compound, system, functional, remark, result
gas-phase reaction Zn(C2H5)Br → ZnHBr + C2H4, -, ωB97M-V//PBE0-D3(BJ), not checked against measurements, enthalpy change for the reaction at 298 K 104.3 kJ mol⁻¹
interstitial H near the interface of SiO2 on Si(001) (model 2), "5.3 Å into the amorphous SiO2 from interface 1, bonded to 1 O at charge +1, bonded to 1 Si at charge -1", TASK, one site in one model; its depth differs with its charge; the same calculation in HSE06 missed its lab check, energy of the +1/-1 charge transition level above the valence-band maximum of silicon 0.58 eV
4H-CSi, "C-B pair (C_{i}–B_{Si}), 4H polytype, charge 0, Cs symmetry, local vibrational mode: the 2nd highest of 5", r2SCAN meta-GGA, -, harmonic vibrational frequency shift on substituting ¹⁰B for the defect's ¹¹B 25.7 cm⁻¹
the gas-phase reaction Zr(NMe2)3(StBu) → Zr(NMe2)3 + StBu, -, ωB97M(2)//PBE0-D3(BJ), not checked against measurements, bond dissociation enthalpy at 298 K 382.7 kJ mol⁻¹
PSG with a 1:8 P:Si atomic ratio (modeled as Si32P4O74), "reaction P-O + HF → P-F + H-O of one molecule with one P-O bond, at one 1.58 Å bond picked for a low transition state, with the attacked P bonded to 4 O, and the leaving O to 2 P at an angle of 132° to the bond", PBE0-D3(BJ) on r2SCAN+rVV10 geometries, the glass is a bond-switching model; the highest of 3 saddles; the H passes by way of another atom; a higher saddle may lie on the way, theoretical transition-state band gap at Γ 6.85 eV
the reaction SiH3CH3* → SiH2CH3* + H* on Cu(111), -, RPBE//rev-vdW-DF2, -, transition-state energy referenced to the vapor-phase reactant 0.46 eV
wurtzite Al0.67Sc0.33N with 2.08% La on the cation sublattice, "stress-free, one quasi-random Al31Sc16LaN48 cell, uniform polarization reversal through the layered hexagonal structure", DFT (PBEsol), the same calculation in r2SCAN+rVV10 missed its lab check; real films switch at far lower fields, "forward-switching intrinsic Ec, from the steepest gradient of the energy–polarization path 10.7 MV/cm; backward-switching intrinsic Ec, from the steepest gradient of the energy–polarization path 11.0 MV/cm"
gas-phase reaction HfBr(OMe)3 → HfBr(OMe)2 + OMe, -, a collision-limit estimate on r2SCAN-D4//PBE0-D3(BJ), not checked against measurements, upper bound on log10(k∞/s⁻¹) at 200 °C -32.3; upper bound on log10(k∞/s⁻¹) at 300 °C -23.2; upper bound on log10(k∞/s⁻¹) at 400 °C -16.8